Relaxed structures from a DFT study of cyclo[CH(SiCl2)CHCHCHCH] adsorbed on Si/Ti-terminated C54-TiSi2(131) (axes a < b < c)

They can include metastable forms and reference structures, such as a clean host or a free molecule. Learned potentials proposed many of the starting structures, and made any amorphous part.

A slab (C5Cl2H5Si49Ti24), relaxed in rev-vdW-DF2 with the first 36 atoms held:
85
Lattice="11.2998 0 0 -0.3276 9.7828 0 0 0 25" pbc="T T F"
Ti 2.534 0.134 6.02
Si -0.004 1.211 6
Si 8.731 2.317 6.04
Ti 6.192 3.394 6.02
Si 3.653 4.472 6
Si 1.088 5.578 6.04
Ti 9.849 6.655 6.02
Si 7.311 7.733 6
Si 4.746 8.839 6.04
Si 6.667 0.95 6.575
Si 4.103 2.057 6.615
Ti 1.564 3.134 6.596
Si 10.325 4.211 6.575
Si 7.76 5.317 6.615
Ti 5.221 6.395 6.596
Si 2.682 7.472 6.575
Si 0.117 8.578 6.615
Ti 8.879 9.656 6.596
Si 4.083 0.167 8.302
Si 1.518 1.274 8.342
Ti 10.279 2.351 8.322
Si 7.74 3.428 8.302
Si 5.175 4.535 8.342
Ti 2.636 5.612 8.322
Si 0.098 6.689 8.302
Si 8.832 7.796 8.342
Ti 6.294 8.873 8.322
Si 8.189 1.013 8.918
Ti 5.651 2.09 8.898
Si 3.112 3.168 8.878
Si 0.547 4.274 8.918
Ti 9.308 5.351 8.898
Si 6.769 6.428 8.878
Si 4.204 7.535 8.918
Ti 1.666 8.612 8.898
Si 10.427 9.69 8.878
Ti 6.706 4.581 10.637
Si 4.186 5.638 10.619
Si 7.834 8.914 10.624
Si 5.597 0.253 10.681
Ti 3.042 1.333 10.68
Si 0.51 2.398 10.652
Si 9.264 3.508 10.674
Si 1.626 6.771 10.673
Ti 10.364 7.852 10.685
Ti 9.72 1.037 11.201
Si 7.222 2.142 11.173
Ti 2.096 4.291 11.244
Si 10.862 5.394 11.187
Si 8.261 6.517 11.246
Ti 5.763 7.559 11.165
Si 3.229 8.684 11.178
Si 0.944 0.015 11.302
Si 4.617 3.252 11.287
Si 8.263 4.541 12.803
Ti 7.141 0.271 12.875
Si 4.674 1.252 12.913
Ti 3.188 6.842 12.867
Si 0.646 7.813 12.886
Si 1.977 2.422 12.97
Ti 10.747 3.625 13.018
Si 5.69 5.741 12.953
Si 9.317 8.989 13.006
Ti 6.2 3.244 13.443
Si 1.222 5.437 13.421
Si 7.272 7.589 13.448
Si 11.185 1.092 13.506
Si 8.71 2.109 13.505
Si 3.74 4.292 13.45
Ti 9.87 6.452 13.492
Si 4.84 8.605 13.468
Ti 2.218 9.744 13.57
C 10.473 4.827 15.187
C 0.694 4.997 15.269
Si 2.544 7.163 15.283
H 9.998 3.874 15.459
H 1.249 4.156 15.707
C 9.907 6.062 15.688
H 8.832 6.243 15.807
C 10.888 7.019 15.905
C 0.933 6.359 16.006
Cl 2.118 9.389 15.958
H 10.691 8.034 16.25
Cl 3.973 6.728 16.784
H 1.153 6.191 17.081

A slab (C5Cl2H5Si49Ti24), relaxed in rev-vdW-DF2 with the first 36 atoms held:
85
Lattice="11.2998 0 0 -0.3276 9.7828 0 0 0 25" pbc="T T F"
Ti 2.534 0.134 6.02
Si -0.004 1.211 6
Si 8.731 2.317 6.04
Ti 6.192 3.394 6.02
Si 3.653 4.472 6
Si 1.088 5.578 6.04
Ti 9.849 6.655 6.02
Si 7.311 7.733 6
Si 4.746 8.839 6.04
Si 6.667 0.95 6.575
Si 4.103 2.057 6.615
Ti 1.564 3.134 6.596
Si 10.325 4.211 6.575
Si 7.76 5.317 6.615
Ti 5.221 6.395 6.596
Si 2.682 7.472 6.575
Si 0.117 8.578 6.615
Ti 8.879 9.656 6.596
Si 4.083 0.167 8.302
Si 1.518 1.274 8.342
Ti 10.279 2.351 8.322
Si 7.74 3.428 8.302
Si 5.175 4.535 8.342
Ti 2.636 5.612 8.322
Si 0.098 6.689 8.302
Si 8.832 7.796 8.342
Ti 6.294 8.873 8.322
Si 8.189 1.013 8.918
Ti 5.651 2.09 8.898
Si 3.112 3.168 8.878
Si 0.547 4.274 8.918
Ti 9.308 5.351 8.898
Si 6.769 6.428 8.878
Si 4.204 7.535 8.918
Ti 1.666 8.612 8.898
Si 10.427 9.69 8.878
Ti 3.061 1.31 10.64
Si 0.541 2.395 10.622
Si 4.164 5.63 10.608
Si 7.827 8.917 10.632
Si 5.61 0.25 10.672
Si 9.25 3.514 10.674
Ti 6.681 4.594 10.678
Si 1.603 6.785 10.677
Ti 10.361 7.85 10.695
Ti 9.731 1.044 11.245
Si 7.231 2.138 11.157
Si 4.619 3.219 11.237
Si 10.845 5.41 11.185
Ti 5.728 7.556 11.19
Si 3.234 8.677 11.169
Si 0.961 0 11.28
Si 8.252 6.533 11.271
Ti 2.088 4.331 11.377
Ti 3.183 6.818 12.819
Ti 7.135 0.295 12.895
Si 4.646 1.318 12.949
Si 2.016 2.383 12.933
Ti 10.783 3.525 12.87
Si 8.286 4.596 12.882
Si 0.683 7.772 12.934
Si 5.65 5.73 13.018
Si 9.295 8.974 12.984
Ti 6.241 3.236 13.395
Ti 2.231 9.75 13.443
Si 0.031 1.019 13.492
Si 8.684 2.194 13.454
Si 3.755 4.257 13.548
Si 7.193 7.61 13.453
Si 4.767 8.645 13.503
Si 1.056 5.402 13.604
Ti 9.832 6.509 13.558
Si 10.532 4.015 15.335
C 3.127 4.478 15.403
C 1.763 5.222 15.452
H 3.94 5.049 15.893
H 1.866 6.244 15.854
Cl 9.808 6.384 15.886
C 2.861 3.181 16.095
H 3.618 2.399 16.191
C 0.828 4.357 16.346
C 1.616 3.112 16.602
Cl 9.127 3.228 16.713
H 1.212 2.265 17.16
H 0.532 4.854 17.287

A slab (C5Cl2H5Si49Ti24), relaxed in rev-vdW-DF2 with the first 36 atoms held:
85
Lattice="11.2998 0 0 -0.3276 9.7828 0 0 0 25" pbc="T T F"
Ti 2.534 0.134 6.02
Si -0.004 1.211 6
Si 8.731 2.317 6.04
Ti 6.192 3.394 6.02
Si 3.653 4.472 6
Si 1.088 5.578 6.04
Ti 9.849 6.655 6.02
Si 7.311 7.733 6
Si 4.746 8.839 6.04
Si 6.667 0.95 6.575
Si 4.103 2.057 6.615
Ti 1.564 3.134 6.596
Si 10.325 4.211 6.575
Si 7.76 5.317 6.615
Ti 5.221 6.395 6.596
Si 2.682 7.472 6.575
Si 0.117 8.578 6.615
Ti 8.879 9.656 6.596
Si 4.083 0.167 8.302
Si 1.518 1.274 8.342
Ti 10.279 2.351 8.322
Si 7.74 3.428 8.302
Si 5.175 4.535 8.342
Ti 2.636 5.612 8.322
Si 0.098 6.689 8.302
Si 8.832 7.796 8.342
Ti 6.294 8.873 8.322
Si 8.189 1.013 8.918
Ti 5.651 2.09 8.898
Si 3.112 3.168 8.878
Si 0.547 4.274 8.918
Ti 9.308 5.351 8.898
Si 6.769 6.428 8.878
Si 4.204 7.535 8.918
Ti 1.666 8.612 8.898
Si 10.427 9.69 8.878
Si 0.523 2.389 10.624
Si 4.181 5.635 10.631
Si 7.834 8.913 10.625
Si 5.598 0.246 10.681
Ti 3.05 1.319 10.676
Si 9.25 3.519 10.686
Ti 6.713 4.589 10.673
Si 1.605 6.785 10.685
Ti 10.359 7.864 10.668
Ti 9.731 1.044 11.186
Si 7.23 2.14 11.175
Ti 2.087 4.297 11.249
Si 10.866 5.413 11.178
Ti 5.763 7.55 11.156
Si 3.231 8.659 11.198
Si 0.961 0.003 11.285
Si 4.624 3.239 11.268
Si 8.275 6.519 11.286
Ti 7.125 0.273 12.883
Si 4.68 1.239 12.893
Ti 10.787 3.531 12.883
Si 8.331 4.552 12.915
Ti 3.117 6.786 12.901
Si 0.63 7.854 12.897
Si 1.947 2.418 12.978
Si 5.64 5.753 12.982
Si 9.297 8.997 12.962
Ti 6.208 3.246 13.435
Si 3.715 4.231 13.425
Si 1.018 5.414 13.423
Si 11.166 1.069 13.514
Si 8.735 2.106 13.514
Si 7.245 7.572 13.451
Si 4.837 8.538 13.482
Ti 9.86 6.54 13.561
Ti 2.244 9.746 13.635
Si 2.42 6.753 15.269
H 10.81 8.564 15.663
H 8.795 6.811 15.815
Cl 2.621 0.161 15.904
C 10.9 7.497 15.853
C 9.859 6.58 15.957
C 0.825 6.873 16.413
C 10.367 5.348 16.532
H 9.777 4.446 16.687
C 0.387 5.515 16.837
Cl 3.79 6.175 16.774
H 1.256 7.487 17.225
H 1.05 4.773 17.28

A slab (C5Cl2H5Si49Ti24), relaxed in rev-vdW-DF2 with the first 36 atoms held:
85
Lattice="11.2998 0 0 -0.3276 9.7828 0 0 0 25" pbc="T T F"
Ti 2.534 0.134 6.02
Si -0.004 1.211 6
Si 8.731 2.317 6.04
Ti 6.192 3.394 6.02
Si 3.653 4.472 6
Si 1.088 5.578 6.04
Ti 9.849 6.655 6.02
Si 7.311 7.733 6
Si 4.746 8.839 6.04
Si 6.667 0.95 6.575
Si 4.103 2.057 6.615
Ti 1.564 3.134 6.596
Si 10.325 4.211 6.575
Si 7.76 5.317 6.615
Ti 5.221 6.395 6.596
Si 2.682 7.472 6.575
Si 0.117 8.578 6.615
Ti 8.879 9.656 6.596
Si 4.083 0.167 8.302
Si 1.518 1.274 8.342
Ti 10.279 2.351 8.322
Si 7.74 3.428 8.302
Si 5.175 4.535 8.342
Ti 2.636 5.612 8.322
Si 0.098 6.689 8.302
Si 8.832 7.796 8.342
Ti 6.294 8.873 8.322
Si 8.189 1.013 8.918
Ti 5.651 2.09 8.898
Si 3.112 3.168 8.878
Si 0.547 4.274 8.918
Ti 9.308 5.351 8.898
Si 6.769 6.428 8.878
Si 4.204 7.535 8.918
Ti 1.666 8.612 8.898
Si 10.427 9.69 8.878
Si 0.516 2.394 10.624
Si 4.178 5.631 10.624
Si 7.835 8.904 10.612
Si 5.596 0.254 10.681
Ti 3.058 1.329 10.687
Si 9.256 3.523 10.678
Ti 6.705 4.596 10.675
Si 1.611 6.792 10.709
Ti 10.363 7.866 10.686
Ti 9.718 1.04 11.152
Si 7.226 2.146 11.167
Si 10.884 5.423 11.173
Ti 5.764 7.542 11.162
Si 3.229 8.679 11.213
Si 4.64 3.224 11.31
Ti 2.089 4.299 11.265
Si 8.271 6.522 11.264
Si 0.642 9.779 11.281
Ti 7.147 0.273 12.85
Ti 10.787 3.562 12.883
Si 8.346 4.547 12.881
Ti 3.151 6.835 12.903
Si 4.699 1.281 12.976
Si 1.924 2.42 12.953
Si 5.66 5.751 12.998
Si 0.699 7.89 13.001
Si 9.293 9.011 12.975
Si 11.135 1.09 13.409
Si 3.622 4.373 13.423
Ti 9.855 6.544 13.433
Si 4.864 8.564 13.437
Si 8.76 2.091 13.481
Ti 6.254 3.249 13.514
Si 1.014 5.474 13.485
Si 7.286 7.576 13.479
Ti 2.577 0.082 13.678
Si 3.728 3.424 15.536
C 3.947 0.469 15.793
H 5.031 0.399 15.869
C 1.765 1.265 15.88
H 3.035 8.106 15.941
C 2.744 9.152 15.871
C 1.397 9.648 15.902
H 0.897 1.913 15.986
Cl 5.909 3.327 15.982
H 0.495 9.043 15.958
C 3.178 1.713 16.166
Cl 3.081 4.746 17.037
H 3.27 1.862 17.274
